First-principles data

crystal & space group & theory & result \\
\hline
EuAu₄Si₂ & No. 65 & DFT (r2SCAN) & ΔH_f -0.46 eV per atom \\
F-43m CuCl(110) on Cmc21 Al4CO4(110) & - & r2SCAN+rVV10 & work of separation 0.638 J m⁻²; minimum atom–atom distance between film and substrate 1.85 Å; interface dipole barrier -0.189 eV \\
I4/mmm Ba4As2O(101) on P-3m1 Mg3Sb2(0001) & - & r2SCAN+rVV10 & work of separation 1.02 J m⁻²; minimum atom–atom distance between film and substrate 1.91 Å; interface dipole barrier -1.25 eV \\
AgAlTe₂(110)/ZnTe(110) interface & - & r2SCAN+rVV10 with HSE06 band edges & valence band offset (AgAlTe₂ relative to ZnTe) -0.0142 eV; conduction band offset (AgAlTe₂ relative to ZnTe) -0.0860 eV \\
K₂S(110)/CuInSe₂(101) interface & - & r2SCAN+rVV10 with HSE06 band edges & valence band offset (K₂S relative to CuInSe₂) -1.30 eV; conduction band offset (K₂S relative to CuInSe₂) 1.31 eV \\
NaI(110)/TiO₂(110) [P4₂/mnm] interface, coincidence cell 2 & - & r2SCAN+rVV10 with HSE06 band edges & valence band offset (NaI relative to TiO₂) 1.22 eV; conduction band offset (NaI relative to TiO₂) 2.31 eV \\
Pr(0001) deposited on CuAl(001) & - & r2SCAN+rVV10 & work of separation 2.89 J m⁻²; minimum atom–atom distance between film and substrate 2.81 Å; V_CPD -1.13 eV \\
CoF₂(101)/WS₂(0001) interface & - & r2SCAN+rVV10 with HSE06 band edges & valence band offset (CoF₂ relative to WS₂) -1.72 eV; conduction band offset (CoF₂ relative to WS₂) 1.74 eV \\